Calculated properties

r2SCAN shifted to the HSE06 gap run on SrYAgSe2S (Cmcm, no. 63) finished: long-wavelength refractive index = 2.52, electronic dielectric constant = 6.35, refractive index n (λ = 589 nm) = 2.70, birefringence Δn at long wavelengths = 0.043, birefringence at a wavelength of 589 nm = 0.063, energy at which direct absorption first reaches 1 per micrometre = 2.74 eV